| crystal | system | functional | remark | adsorption energy (negative if bound) [eV] |
|---|---|---|---|---|
| SiMe2Cl2 adsorbed on amorphous SiO2 with 4.1 OH per nm² | coverage 0.69 per nm², intact | ωB97M-V//r2SCAN+rVV10 | the same calculation in r2SCAN+rVV10 missed its lab check; one small patch, and a learned potential made the glass; the surface is metastable, as it has a lower form | -0.83 |
| HNMe2 adsorbed on Si(100)-(2×1), with one H on each dimer atom | coverage 0.85 per nm², intact | HSE06-D3//r2SCAN+rVV10 | not checked against measurements | -0.34 |